compound	symmetry	system	functional	remark	surface energy [J/m²]
monoclinic ZnCrF5(10-2)	C2/c	-	r2SCAN+U	-	0.62
monoclinic BaSn3S4(100)	P21/c	-	r2SCAN+rVV10	-	0.35
monoclinic Tm2Mo3Si4(110)	P21/c	-	DFT (r2SCAN)	-	2.15
orthorhombic PbLu2Se4(100)	Pnma	-	DFT (r2SCAN)	-	0.49
orthorhombic Mn3Rh13(122)	Amm2	-	DFT (r2SCAN)	-	2.30
NbMo4	R-3m	(11-23) surface	DFT (r2SCAN)	-	3.29
Rh2HfSi	Fm-3m	(211) surface	DFT (r2SCAN)	perhaps lowered by a distortion	1.44
Ca2Ni2Cu	Cmce	(041) surface, no spin	r2SCAN+rVV10	-	1.13
orthorhombic Ag2CdGeSe4(310)	Pna21	-	DFT (r2SCAN)	perhaps lowered by a distortion	0.27
orthorhombic Mn3Fe13(100)	Amm2	-	DFT (r2SCAN)	-	2.17
rhombohedral SiTe (silicon monotelluride)	R3m	(11-20) face	r2SCAN+D4	-	0.47
tetragonal PrFeGe3(112)	I4mm	-	DFT (r2SCAN)	-	1.02
ScZr2Ga2	P4/mbm	(310) surface	DFT (r2SCAN)	-	1.70
Cu2MgGeTe4	I-4	(102) surface	DFT (r2SCAN)	may be polar	0.41
orthorhombic Rb2TiTeS2(201)	Cmcm	-	r2SCAN+rVV10	-	0.33
tetragonal In11Se16(110)	P-4m2	-	DFT (r2SCAN)	-	0.26
CaAgSb	Pnma	(013) surface	DFT (r2SCAN)	-	0.70
pyrochlore samarium dititanate(110)	-	-	DFT-PBEsol	-	1.13
Ho2Cr2C3	C2/m	(001) surface	DFT (r2SCAN)	-	1.60
triclinic Al(SO4)F(010)	P-1	-	r2SCAN+rVV10	-	0.75
rutile GeO2	P42/mnm	(100) surface	r2SCAN+rVV10	-	1.47
pyrophanite (manganese(II) titanate)	-	(0001) face	DFT (r2SCAN)	-	0.92
monoclinic Sr2CdWO6(011)	-	-	DFT (r2SCAN)	-	1.09
monoclinic Na4Ni3Sb2O10(151)	C2/m	-	r2SCAN+U	-	0.89